Calculated properties

DD-r2SCAN predicts that a Ga–Al defect pair (Ga_Ge–Al_Ge) in argutite (germanium(IV) oxide) (charge-state-specific ground-state geometry) (remark: the pair may not be bound; not checked against measurements) has a transition level above valence band (-1/-2) of 1.53 eV, a pressure coefficient of the transition level's height above the valence band (-1/-2) of 3 meV/GPa and a pressure coefficient of the transition level's depth below the conduction band (-1/-2) of 49 meV/GPa. HSE06 (partly with r2SCAN force constants) + T-matrix and Boltzmann transport gives a substitutional Ta atom (Ta_Ge) in Ge (germanium) (net charge +1, off-centre Ta in the optimised geometry, akin to an interstitial with an adjacent vacancy, scattering by mobile carriers omitted) (remark: the same calculation in r2SCAN missed its lab check on dopants that give free carriers; from a small supercell, whose images affect the defect strongly) a threshold defect concentration (lowering the lattice thermal conductivity at 300 K by 10%) of 5e+18 cm⁻³ and a threshold defect concentration (lowering the lattice thermal conductivity at 300 K by 50%) of 7.8e+19 cm⁻³. harmonic transition-state theory on optB88-vdW//rev-vdW-DF2 gives H transfer from adsorbed SiH2Cl2 to the surface, leaving adsorbed SiHCl2, on Si-terminated C54-TiSi2(111) already bearing 1.7 C6H6 per square nanometer (simulation cell of 1.82 nm² in the surface plane) (remark: the same calculation in rev-vdW-DF2 missed its lab check on clean surfaces' barriers) a log10 of the backward rate constant in s⁻¹ (300 °C, per site at unit coverages) of 7.8 and a log10 of the reaction probability per collision from the gas (300 °C, if the layer doesn't block it) of 0.0. rev-vdW-DF2 predicts that the band of the O-H stretch of hydrogen-bonded OH bonded to Si (2 modes per cell) at the reacting site before the step O-Hf(C5H5)(OH)2* + H2O → O-Hf(OH)3* + CpH (earlier: HfCp(NMe2)3 binds at O-H and loses NMe2 as HNMe2, then H2O replaces the grafted group's NMe2 with OH, releasing HNMe2 (twice)) on hydroxylated α-cristobalite SiO2(101) (single silanols, 4.9 OH/nm²) (lateral cell size 1.6 nm²) (remark: such values missed their lab check in r2SCAN+rVV10) has a harmonic wavenumber (intensity-weighted mean) of 3238 cm-1. r2SCAN+rVV10//rev-vdW-DF2 gives the reaction ZrCp2* → Zr(cyclo[CCHCHCHCH])(Cp)* + H* on Al-terminated D023-ZrAl3(110) (remark: this method puts whole depositions too far uphill; an adsorbate's ring lies on the surface, and has nearly left its metal) a reaction energy (each species adsorbed separately) of -0.37 eV. optB88-vdW//rev-vdW-DF2 predicts that Mo(C6H6)(CO)3 adsorbed on Mo(110) precovered with 9.1 CO per nm² (1.75 nm² cell) (remark: the same calculation in rev-vdW-DF2 missed its lab check on clean surfaces; it may split as it lands) has a change in adsorption energy from the clean surface (positive if weaker) of 0.39 eV. HSE06 on r2SCAN geometries predicts that interstitial Mg at the threading mixed (a+c) dislocation in AlN in P63mc (Burgers vector 1/3⟨11-23⟩, line along [0001], glide plane (1-100), lowest core structure found, one defect per 10.0 Å of line) (remark: not checked against measurements) has a most stable charge state (at the core, Fermi level at mid-gap) of 0.00 e, a most stable charge state (in the bulk, Fermi level at mid-gap) of 2 e, a transition level above the bulk valence band (+2/+1, at the core) of 1.89 eV, a transition level above the bulk valence band (+1/0, at the core) of 1.98 eV, a transition level above the bulk valence band (0/-2, at the core) of 3.61 eV and a transition level above the bulk valence band (+2/0, in the bulk) of 4.67 eV. r²SCAN predicts that a Ga atom (neighbours O at 1.83, 1.87 and 1.89 Å; H at 1.56 Å; nearest metal Ga at 3.01 Å; 1.56 Å from the defect) at an O vacancy with one H 3.9 Å away (charge +1; as H on metal; the missing O was bonded to 3 Ga; the metals nearest to the vacant site are Ga at 1.8 Å, Ga at 2.1 Å, Ga at 2.4 Å, Ga at 2.9 Å and Ga at 3.2 Å) in amorphous Ga-Zn-O with Ga:Zn = 5:1 (remark: such values missed their lab check; a learned potential made the glass; the sign means little, as η is near 1) has a quadrupole coupling C_Q of ⁷¹Ga of -22.7 MHz and a field-gradient asymmetry η of 0.94. r2SCAN+rVV10 gives a P atom (in Cl2P; bonded to 2 Cl, and to O of the surface) of reacted PCl3 (split into Cl2P (on Hf and O) and Cl (on Hf)) on bare, unpassivated (-111) surface of the monoclinic polymorph of HfO2 (adsorbed at an areal density of 0.76/nm²) (remark: other products may be lower) a shortest bond length P-Cl of 2.18 Å, a longest bond length P-Cl of 2.19 Å, a bond length P-O (to the surface) of 1.56 Å and a height above the adsorbate-free surface's top heavy atom of 1.6 Å. r2SCAN+rVV10 predicts that a C atom (in CH3O; bonded to 3 H and O) of the adsorbed product of the step MeOH → OMe* + H* (MeOH dissociates at a bond to H) on clean (10-10) surface of wurtzite ZnO (adsorbed at an areal density of 0.75/nm²) (remark: the product may have lower forms) has a shortest bond length C-H of 1.09 Å, a longest bond length C-H of 1.10 Å, a bond length C-O of 1.42 Å and a height above the adsorbate-free surface's top heavy atom of 2.5 Å. r2SCAN on HSE06 geometries predicts that a F–Sc defect pair (F_i–Sc_Si) in 4H-carborundum (4H host, S = 1/2 center on the quasi-cubic silicon lattice site, net charge -1, near-C1 geometry) (remark: this charge is never the stable one) has a net spin on all the C atoms of 0.85 electrons, a net spin on all the F atoms of 0.02 electrons, a net spin on all the Sc atoms of 0.10 electrons and a net spin on all the Si atoms of 0.03 electrons. r²SCAN gives Hf0.5Zr0.5O2:(Sr,Nb) in the polar Pca2₁ phase, on 6.25% and 12.5% of cation sites respectively (zero stress, single Hf13Zr13Nb4Sr2O64 SQS, homogeneous polarization switching via Pbcm, O ions crossing the cation planes) (remark: the same calculation in r2SCAN+rVV10 missed its lab check; real films switch at far lower fields) an intrinsic coercive field from the path's steepest slope (forward) of 14.2 MV/cm and an intrinsic coercive field from the path's steepest slope (backward) of 16.6 MV/cm. rev-vdW-DF2 gives dissociation of adsorbed Al(CH3)2Cl into Al(CH3)2* and Cl* on the Al/Ir-terminated (110) surface of IrAl at a Cl precoverage of 7.8 nm⁻² (simulation cell of 1.02 nm² in the surface plane) (remark: this method missed its lab check on clean surfaces' barriers; the surface itself rearranges; the layer rearranges into a higher form than its reference, and a lower one may exist; an adsorbed state may be short-lived; it may split as it lands; no saddle was found on the path; the reactant is unbound in this method, so this means little) an energy of the proposed path's top above the adsorbed reactant of 0.89 eV. r²SCAN gives a Ga atom (bonded to 4 O; 3.21 Å from the defect) at an O vacancy with one H 3.0 Å away (charge -1; as H on metal; the missing O was bonded to 2 Ga and 2 Zn; the metals nearest to the vacant site are Ga at 1.1 Å, Ga at 1.7 Å, Zn at 2.5 Å, Ga at 3.2 Å and Zn at 3.4 Å) in amorphous Ga-Zn oxide (Ga:Zn = 2:1) (remark: such values missed their lab check; a learned potential made the glass; metals trap two of the electrons; includes a lasting rearrangement of the glass) a quadrupole coupling C_Q of ⁷¹Ga of 14.3 MHz and a field-gradient asymmetry η of 0.63. PBE0-D3(BJ)//ωB97X-D3(BJ) predicts that the gas-phase dissociative ionization e⁻ + HfH(NMe2)2 → HfH(NMe2) + NMe2⁺ (rearranged) + 2 e⁻ (remark: not checked against measurements; the spin-orbit correction may lower a closed shell slightly too much) has a thermochemical threshold energy at 0 K of 9.89 eV. HSE06-D3(BJ)//r2SCAN+rVV10 with a CCSD(T) cluster correction gives the etch step (*Si)GeBr3 + H(g) → *Si• + GeHBr3(g) (H• breaking the last Ge-Si back bond, from the Ge side) on Si(111) capped by a monolayer of H, one on each topmost Si (lateral cell area of 1.15 nm²) (remark: this method missed its lab check on barriers; semilocal DFT tends to lower or remove radicals' barriers) an activation barrier (from the adsorbed state) of 0.45 eV and a transition-state energy (relative to the separated reactants) of 0.44 eV. r2SCAN ΔSCF on r2SCAN+rVV10 geometries gives a C atom (in C9H24HfN3; bonded to 3 H and N; C-N 1.46 Å; one of 2 alike) of the adsorbed product of the step O-H* + Hf(NEtMe)4 → O-Hf(NEtMe)3* + HNEtMe on hydroxylated (111) surface of bixbyite-type In2O3 with a bridging OH coverage of 3.4 nm⁻² (adsorbed at an areal density of 0.56/nm²) (remark: not checked against measurements; the product may have lower forms) a core-level C 1s binding-energy shift (relative to C bonded to 3 H and N in gaseous Hf(NEtMe)4, a mean over 4 such atoms) of -1.04 eV, an initial-state part of the C 1s shift (relative to C bonded to 3 H and N in gaseous Hf(NEtMe)4, a mean over 4 such atoms) of -0.23 eV and a final-state (screening) part of the C 1s shift (relative to C bonded to 3 H and N in gaseous Hf(NEtMe)4, a mean over 4 such atoms) of -0.81 eV. GGA-PBEsol predicts that amorphous Sc2Al (melt-quenched) (remark: a learned potential made the glass) has a typical distance from Al to the nearest Al of 2.73 Å, a typical distance from Al to the nearest Sc of 2.81 Å and a typical distance from Sc to the nearest Sc of 3.03 Å. GGA-PBEsol gives the band of the In-O stretch of OH bonded to Ga and In (mixed with the bend of OH bonded to Ga and In; one mode per cell) at the reacting site before the step O-H* + O-AlCl2* → (O)2AlCl* + HCl (earlier: AlCl3 monomer binds at O-H and loses Cl as HCl) on amorphous InGaZnO4 with 6.9 OH per nm² (1.2 nm² cell) (remark: one small patch, and a learned potential made the glass; other bonds also changed, which the equation doesn't show) a mean length of the stretching bonds of 2.154 Å. r2SCAN+rVV10//rev-vdW-DF2 gives the reaction CH2CHCH(CH2)O* → CH2CHCHCH2* + O* on Rh(100) (remark: not checked against measurements) a reaction energy (each species adsorbed separately) of -0.84 eV. ωB97M(2) with measured sublimation enthalpies gives the deposition of W(s) from WCl6(g) and 3/2 N2H4(g), releasing 3/2 N2(g) and 6 HCl(g) (remark: the same calculation in ωB97M-V missed its lab check) a reaction enthalpy at 298 K of -1.15 eV. RPBE//rev-vdW-DF2 predicts that BH3* → BH2* + H* on Ir(211) precovered with 3.7 B/nm² (simulation cell of 1.09 nm² in the surface plane) (remark: not checked against measurements; a bond is so stretched that an adsorbate may be little more than its pieces; an adsorbed state may be short-lived) has a reaction energy (each species adsorbed separately) of 0.15 eV. ωB97M-V without VV10//ωB97X-D3(BJ) gives gaseous Co(acac)(CO) (name: (acetylacetonato)(carbonyl)cobalt) a dipole moment of 1.88 D. r²SCAN predicts that a Ga atom (bonded to 6 O; 3.92 Å from the defect) at an O vacancy (charge 0; the missing O was bonded to 3 Ga; nearest metals Ga at 1.4 Å, Ga at 1.8 Å, Ga at 2.2 Å, Ga at 3.4 Å and Ga at 3.4 Å) in amorphous In-Ga oxide (In:Ga = 1:5) (remark: not checked against measurements; a learned potential made the glass; with the core hole its sign may differ) has an initial-state Ga 1s binding-energy shift (relative to its element's mean in the defect-free film) of -0.32 eV and an initial-state Ga 1s binding-energy shift (relative to the same atom without the defect) of -0.01 eV.